Simulation summary

Compound  Symmetry  Case  Theory  Remark  Result
LuScAl<sub>2</sub>O<sub>6</sub>  Fm-3m, cubic  -  GGA-PBEsol  -  incompressibility 220 GPa
ZrTaInC  P-6m2, hexagonal  -  rev-vdW-DF2  doubtful: it includes the strain energy of another functional's geometry  formation energy from the elements -0.6 eV/atom
PbSrF<sub>4</sub>  R-3m, rhombohedral  -  optB88-vdW  without LO-TO splitting  highest Γ-point phonon frequency 309 cm-1
Hf<sub>3</sub>VO<sub>8</sub>  Cmmm, orthorhombic  -  GGA-PBEsol  -  density 9.780 g/cc; mean nearest-neighbor separation 2.111 Å; a 7.005 Å; b lattice parameter 9.891 Å; c-axis lattice parameter 3.502 Å; mean distance d<sub>avg</sub> of the 8 nearest atoms from the V site 2.095 Å
BaSrTi2O6  P4/mmm  -0.5% uniaxial strain along [001]  GGA-PBE  doubtful  hole effective mass (harmonic mean over directions) 1.206 m₀
BaPbZrNbO<sub>6</sub>  P4<sub>2</sub>/mmc, tetragonal  -  MACE-MPA-0 (machine-learned potential)  -  highest zone-center phonon frequency of the computed cell 653.4 cm-1; total energy with respect to the F-43m-ordered phase 2.419 meV/atom
vanadium monocarbide  P-6m2, hexagonal  under biaxial strain of +1% in the (0001) plane  WC  without LO-TO splitting  highest Γ-point phonon frequency 508 cm-1
Br<sub>2</sub>Cl<sub>3</sub>F<sub>3</sub>  Cm, monoclinic  under biaxial strain of +1.5% in the (001) plane  LDA  doubtful: it relaxed to a cell whose proportions differ from the given one's by over 8%  calculated energy band gap 1.4 eV
La2MnFeO6  Fm-3m  -  GGA-PBEsol  doubtful: it includes the strain energy of another functional's geometry  formation energy from the elements -2.6 eV/atom
L10 NiCu  -  +1% strain applied along the [110] axis  GGA-PBEsol  doubtful  density of states within about 0.2 eV of the Fermi energy 1.153 states/eV per atom
ScB<sub>2</sub>Sb<sub>3</sub>  P-6m2, hexagonal  -  PBE+D3(BJ)  -  formation energy from the elements 0.5 eV/atom
Mg<sub>2</sub>TiGeO<sub>6</sub>  R3, rhombohedral  P = 20 GPa  r²SCAN  -  volumetric strain -8.573 %
WP2  Cmc21  -  GGA-PBEsol  -  density of states within about 0.2 eV of the Fermi energy 0.183 states/eV per atom
Sn<sub>8</sub>S<sub>3</sub>Se<sub>3</sub>Te<sub>2</sub>  Pm, monoclinic  -3% strain applied along the [100] axis  rev-vdW-DF2  -  volume per atom 28 Å3/atom
ZrGeSiO<sub>6</sub>  P2, monoclinic  P = 10 GPa  HSE06@PBE  -  calculated energy band gap 6.4 eV
ordered Ta<sub>0.4</sub>Nb<sub>0.6</sub>P  C2/m, monoclinic  at the lattice parameters of Ta<sub>2</sub>Nb<sub>3</sub>As<sub>5</sub>  r²SCAN  -  mean nearest-neighbor separation 2.449 Å; mean distance between the P site and its first-shell neighbors 2.715 Å